Calculated properties

The reaction MoO2Cl2 → MoOCl2* + O* at a full inhibitor layer of acetic acid (bound by AcOH → C2H3O2* + ½ H2; 7.4 per nm²) on clean W(110) (1.48 nm² periodic slab, gas held at 10 Pa) was studied in transition-state theory on rev-vdW-DF2//r²SCAN+rVV10 (remark: not checked against measurements; from a constrained structure, not a true saddle; the adsorbed precursor is ionized, so this holds only at about one per cell; the inhibitors move aside, over an unknown barrier; the product can fall back, so it assumes a further step that takes 1 s; the top may be a constrained point on the way into the layer; with estimated vibrations), where its base-10 logarithm of the per-site net rate in s⁻¹ at 250 °C, assuming no competing reactions equals -24.3, its base-10 logarithm of the per-site net rate in s⁻¹ at 400 °C, assuming no competing reactions equals -22.1 and its base-10 logarithm of the per-site net rate in s⁻¹ at 550 °C, assuming no competing reactions equals -20.6.

The reaction O-H* + Hf(MeCp)2Me(OMe) → O-Hf(MeCp)2(OMe)* + CH4 (Hf(MeCp)2Me(OMe) = methoxo(methyl)bis(methylcyclopentadienyl)hafnium) at a full inhibitor layer of butylphosphonic acid (bound by BuPO3H2 + OH* → PC4H10O3* + H2O; 3.3 per nm²) on a-HfO2 with an OH site density of 6.7 sites/nm² (surface cell area 1.19 nm²) was studied in optB88-vdW//r²SCAN+rVV10 (remark: not checked against measurements; a spectator ligand has slipped on or left its metal; one patch of a glass that a learned potential made), where its reaction energy from the separated reactants to the adsorbed products equals -0.05 eV.

the electron-attachment-induced fragmentation of vapor-phase PFCl2 into PCl2⁻ and neutral F was studied in B2GP-PLYP-D3(BJ)//ωB97X-D3(BJ) (remark: not checked against measurements), where its minimum energy thermochemically required for the reaction at 0 K equals 3.38 eV.

Interstitial Zn in diamond cubic Si (space group Fd-3m) (charge +1, spin 1/2, about Td symmetry, nucleus: Zn with 10 Si at 2.47 to 2.77 Å, part of the defect and with the most spin) was studied in DFT-HSE06 (remark: probably depends on the cell's size; the isotropic part lacks core polarization), where its principal component of A(⁶⁷Zn) with the smallest absolute value equals 727 MHz, its intermediate-magnitude principal value of the ⁶⁷Zn hyperfine tensor equals 727 MHz and its largest-magnitude principal value of the ⁶⁷Zn hyperfine tensor equals 727 MHz.